compound  space group  case  method  remark  result
K2PbSnP2  P3m1  -  HSE  -  calculated VBM–CBM gap 1.07 eV
BaCaNb2B8  Immm  -  TM  doubtful: it includes the strain energy of another functional's geometry  heat of formation -0.44 eV per atom
ordered AuBr0.5I0.5  P4_2cm  -  evGW@r2SCAN  -  calculated smallest direct gap 3.027 eV
Ta4ZnGeC2  P-6m2  -  GGA-PBEsol  without LO-TO splitting  top zone-centre optical mode 681 cm^-1
YFBr2  Immm  -  r2SCAN+D3(BJ)  -  lattice parameter a 4.109 Å; length of lattice vector b 4.311 Å; lattice parameter c 12.89 Å; calculated density 3.894 g cm⁻³; mean distance to the closest neighbouring atom 2.482 Å; Y–neighbour distance averaged over the 2 closest atoms 2.156 Å
Mg2Y3Al  P-3m1  -  HSE  without LO-TO splitting  top zone-centre optical mode 241 cm^-1
BeZn2Te3  P3m1  at 1 gigapascals  GGA-PBEsol  without LO-TO splitting  top zone-centre optical mode 477 cm^-1
Hf2NbInC  P4/mmm  -  SCAN  -  V/N 17.4 Å^3/atom